Computed values

Rb4TlF5 (I4, no. 79), neutral vacancy on the Tl sublattice, 40-atom host supercell
functional: PBEsol
M_tot per cell: 1 μB
largest single-site spin moment (m_max): 0.259 μB

LiTiNO (Pmmn, no. 59), neutral antisite Li on the Ti sublattice, 32-atom host supercell
functional: PBEsol
remark: doubtful
M_tot per cell: 0.300 μB
largest single-site spin moment (m_max): 0.043 μB

K5AgO2Cl2 (Cmmm, no. 65), neutral vacancy on the K sublattice (13-fold site), 30-atom host supercell
functional: LDA
M_tot per cell: 1 μB
largest single-site spin moment (m_max): 0.179 μB

Mg2Ni3O8 (C2/m, no. 12), substitutional Rh impurity at the Ni site (site 1 of 2), sublattice concentration 1/6
functional: r2SCAN
M_tot per cell: 1 μB
largest single-site spin moment (m_max): 0.590 μB

MgSc2GeO6 (R3, no. 146), neutral antisite Mg on the Sc sublattice (site 1 of 2), 40-atom host supercell
functional: AM05
M_tot per cell: 0.995 μB
largest single-site spin moment (m_max): 0.101 μB

Ti2TaMoCo8 (Pmm2, no. 25), substitutional Zr impurity at the Ti site (next to 12 Co, 2 Ta and 2 Ti), sublattice concentration 1/4
functional: PBEsol
remark: doubtful
M_tot per cell: 5.008 μB

Cs2SnSb2 (C2/c, no. 15), substitutional Se impurity at the Sb site, sublattice concentration 1/12
functional: r2SCAN+rVV10
M_tot per cell: 1 μB
largest single-site spin moment (m_max): 0.141 μB

MnZrO3 (R3c, no. 161), neutral interstitial He atom, 40-atom host supercell
functional: r2SCAN
M_tot per cell: 0.000 μB
largest single-site spin moment (m_max): 4.467 μB

ScVCr2O6 (R3, no. 146), neutral antisite Cr on the Sc sublattice, 40-atom host supercell
functional: r2SCAN
M_tot per cell: 13 μB
largest single-site spin moment (m_max): 2.558 μB

Sr2YAsO6 (R-3, no. 148), substitutional Si impurity at the As site, sublattice concentration 1/4
functional: PBEsol
remark: doubtful
M_tot per cell: 0.333 μB
largest single-site spin moment (m_max): 0.036 μB

Ca2SnO4 (Pbam, no. 55), substitutional Re impurity at the Sn site, sublattice concentration 1/4
functional: r2SCAN
M_tot per cell: 3 μB

LiScHf2O6 (R3, no. 146), substitutional Co impurity at the Li site, sublattice concentration 1/4
functional: TM
M_tot per cell: 2 μB
largest single-site spin moment (m_max): 1.942 μB

Sc6TeO12 (R-3), Pb substituting for Sc, 1 in 12
functional: PBEsol+U
M_tot per cell: 0.929 μB
largest single-site spin moment (m_max): 0.250 μB

ZnMoO4 (P2/c, no. 13), substitutional Cu impurity at the Zn site, sublattice concentration 1/4
functional: PBEsol
M_tot per cell: 1 μB
largest single-site spin moment (m_max): 0.597 μB

PoSbBr (P3m1), Ta substituting for Po, 1 in 9
functional: optB88-vdW
remark: doubtful: the moment doesn't fit the electron count, so bands are partly filled on this k-mesh
M_tot per cell: 0.748 μB
largest single-site spin moment (m_max): 0.325 μB

MgBrAt (C2/m, no. 12), substitutional Al impurity at the Mg site, sublattice concentration 1/12
functional: rVV10
M_tot per cell: 1 μB
largest single-site spin moment (m_max): 0.378 μB

Ba5Ta4O15 (P-3m1, no. 164), substitutional Sn impurity at the Ta site (3-fold site), sublattice concentration 1/4
functional: LDA
M_tot per cell: 1 μB
largest single-site spin moment (m_max): 0.333 μB

ordered In0.25Ga0.5Al0.25Se (P3m1, no. 156), substitutional Hg impurity at the Al site (next to 1 In and 3 Se), sublattice concentration 1/6
functional: r2SCAN+rVV10
remark: doubtful
M_tot per cell: 0.125 μB
largest single-site spin moment (m_max): 0.011 μB

ordered InP0.5As0.5 (Pmn2_1, no. 31), substitutional Ge impurity at the In site (next to 4 As), sublattice concentration 1/16
functional: optB88-vdW
remark: doubtful
M_tot per cell: 0.000 μB
largest single-site spin moment (m_max): 0.000 μB

alpha-V2O5 (Pmmn, no. 59), substitutional Ge impurity at the O site (1-fold site), sublattice concentration 1/20
functional: r2SCAN
M_tot per cell: 4 μB
largest single-site spin moment (m_max): 0.942 μB

cubic Mg2Ge, substitutional S impurity at the Ge site, dopant: S, 12.5%
functional: PBEsol
remark: doubtful: the moment doesn't fit the electron count, so bands are partly filled on this k-mesh
M_tot per cell: 0.741 μB
largest single-site spin moment (m_max): 0.018 μB

BaSrMnO4 (I4mm, no. 107), substitutional Fe impurity at the Mn site, sublattice concentration 1/4
functional: r2SCAN
M_tot per cell: 1 μB
largest single-site spin moment (m_max): 3.225 μB

MnGa2S2Se2 (C2, no. 5), substitutional Zn impurity at the Ga site (site 1 of 2), sublattice concentration 1/10
functional: r2SCAN
M_tot per cell: 24 μB
largest single-site spin moment (m_max): 4.351 μB

BaNiO3 (P6_3mc, no. 186), substitutional P impurity at the Ni site, dopant: P, 25%
functional: r2SCAN
M_tot per cell: 1 μB
largest single-site spin moment (m_max): 0.829 μB